Formula; Case; Method; Remark; Length of the O–Mo bond [angstrom]; z coordinate relative to the highest non-hydrogen atom of the slab without adsorbate [angstrom]
fluorinated bixbyite Y2O3(111), with 3.1 bridging F per nm²; "O atom (in ClMoO2; bonded to Mo) of reacted MoO2Cl2 (split into ClMoO2 (on O and Y) and Cl (on Y)), coverage 0.52 per nm²"; r²SCAN+rVV10; other products may be lower; 1.68; 2.1